A Zn atom (bonded to 4 O at 1.93 to 2.07 Å) in amorphous 1:1:4 indium-gallium-zinc oxide (non-defective cell, melt-quench realization 4) was studied in r2SCAN meta-GGA (remark: such values missed their lab check; a learned potential made the glass), where its ⁶⁷Zn quadrupolar coupling constant C_Q equals 22.5 MHz and its quadrupole asymmetry parameter η equals 0.28.